Computed values

According to SevenNet-0 (machine-learned potential), a neutral Hf vacancy in a sheet of HfZrSnSe6 (36-atom cell, from the pure elements) has a formation energy of 5.82 eV.